Computed values

Crystal; Symmetry; Functional; Remark; Enthalpy of formation [eV atom⁻¹]; experiment
TaVCo2Sb2; P-4m2; r2SCAN meta-GGA; -; -0.22; -
HfPt2S6Se2Zr; Cm, no. 8; PET-OMAD-S+D3(BJ) (machine-learned potential); -; -1.07; -
yttrium(III) selenide; C2/c, no. 15; AM05; doubtful: it includes the strain energy of another functional's geometry; -1.86; -
GaLa2Ni; Amm2, no. 38; OFR2; -; -0.45; -
Ag5Pt; P4/mmm, no. 123; PET-MAD-S 1.6 (machine-learned potential); -; 0.00; -
CoHf4P; I422, no. 97; TM; doubtful: it includes the strain energy of another functional's geometry; -0.70; -
BaPdSi2Sn; I4mm, no. 107; OFR2; -; -0.52; -
niobium digermanide; Fddd, no. 70; DFT (PBEsol); -; -0.41; NbGe2 (hexagonal, P6222): formation enthalpy = -87.1 kJ/mol, or -0.301 eV/atom (298 K, derived from disproportionation temperature and thermodynamic data)
NbPd2Sn; Fm-3m, no. 225; HSE06 hybrid DFT; doubtful: it includes the strain energy of another functional's geometry; -0.46; -
Hf2PdPt; P4/mmm, no. 123; DFT-LDA; -; -0.82; -
IrPtVW; Pmmm, no. 47; MS0; -; -0.52; -
Ni2Sc2Zn; Immm, no. 71; MACE-MPA-0 (machine-learned potential); -; -0.49; -
C4NbTi4; I4/m, no. 87; DFT-LDA; -; -0.88; -
Ca2RhAgGa; Imm2; r2SCAN meta-GGA; -; -0.52; -
stannite Cu2CdSnS4; I-42m; vdW-DF-cx; -; -0.54; -
ordered NiGa0.25Al0.75; P4/mmm, no. 123; PET-OMat-S (machine-learned potential); -; -0.58; -
SrAl2Te4; I422; SevenNet-0 (machine-learned potential); -; -0.87; -
Rb2ZnF6; Fm-3m; vdW-DF-cx; -; -2.18; -
Ru2ZnZr; P4/mmm, no. 123; BLYP; -; -0.34; -
Mo2TaW3; P4/mmm, no. 123; r2SCAN meta-GGA; -; -0.06; -
Ba2O6SmZr; C2/m, no. 12; DFT (PBEsol); -; -3.07; -
CN3Nb4; Pmm2, no. 25; r2SCAN meta-GGA; -; -1.09; -
IrTi2; I4/mcm, no. 140; PET-MAD-S 1.6 (machine-learned potential); -; -0.65; -
Cu2InAlSeS3; P1; r2SCAN meta-GGA; -; -0.77; -